DFT results

r2SCAN+U shifted to the HSE06 gap predicts that NaSc2UO6 [R3] has a direct absorption onset at α = 1 μm⁻¹ of 3.86 eV, a calculated offset of the absorption onset above the band gap of 0.03 eV, a direct absorption onset at α = 10 μm⁻¹ of 5.34 eV, an absorption coefficient at 589 nm from direct transitions of 0.00 per μm and an ideal solar cell efficiency for a 0.5 μm thick absorber with direct absorption only of 0.1 %.